Simulation summary

| Compound | Symmetry | Case | measured | Method | Remark | Result |
|---|---|---|---|---|---|---|
| Gd-doped tetragonal (P42/nmc) Hf0.5Zr0.5O2 with Gd on 18.8% of cation sites and compensating vacancies on 4.69% of O sites | - | fully relaxed, single Hf13Zr13Gd6O61 SQS | - | DFT-HSE06 | not checked against measurements; the tetragonal cell is distorted, and is tetragonal only on average; nearer to cubic than to tetragonal; 4f levels left out | calculated band gap (counting any defect levels) 5.60 eV |
| polar orthorhombic (Pca21) Hf0.5Zr0.5O2 with Gd on 6.25% of the cation sites and compensating vacancies on 1.56% of the O sites | - | (001) film at -1% biaxial strain, one quasi-random Hf15Zr15Gd2O63 cell, uniform polarization reversal through the tetragonal structure | - | HSE06 on r²SCAN+rVV10 geometries | 4f levels left out | calculated band gap (at the transition state) 5.22 eV |
| Sn-doped monoclinic HfO2 (P21/c) with 6.25% of cation sites substituted | - | coherent with the (111) plane of the polar phase at 0% biaxial strain, in its own most stable orientation, one SQS supercell (Hf30Sn2O64) | - | DFT (LDA) | not checked against measurements; the monoclinic phase is strongly distorted | calculated band gap (counting any defect levels) 3.98 eV |
| polar orthorhombic (Pca21) HfO2 with Ce on 37.5% of the cation sites | - | zero stress, single Hf20Ce12O64 SQS, homogeneous polarization switching via the tetragonal phase | - | HSE06 on r²SCAN+rVV10 geometries | the polar phase is strongly distorted | calculated band gap (at the transition state) 3.74 eV |
| strontium titanate (SrTiO3) | Cc | - | SrTiO3 (Pm-3m): band gap 3.2 eV (298 K) | DD-PBE0 on r²SCAN+rVV10 geometries | its symmetry isn't settled | calculated band gap 3.42 eV |
| (Ca, Zr)-codoped w-GaN with Ca on 8.33% and Zr on 8.33% of cation sites | - | fully relaxed, single Ga40Ca4Zr4N48 SQS | - | DFT-PBEsol | the same calculation in HSE06 missed its lab check | calculated band gap (counting any defect levels) 1.63 eV |
| polar orthorhombic (Pca21) ZrO2 with La on 6.25% of the cation sites and compensating vacancies on 1.56% of the O sites, with the dopants filling adjacent cation planes in turn, normal to the polar phase's c axis | - | stress-free, Zr30La2O63 cell | - | DFT-HSE06 | not checked against measurements | calculated band gap (counting any defect levels) 5.15 eV |
| Tm-doped tetragonal (P42/nmc) ZrO2 with Tm on 12.5% of cation sites and compensating vacancies on 3.12% of O sites | - | fully relaxed, single Zr28Tm4O62 SQS | - | r²SCAN+rVV10 | not checked against measurements; 4f levels left out | calculated band gap (counting any defect levels) 4.44 eV |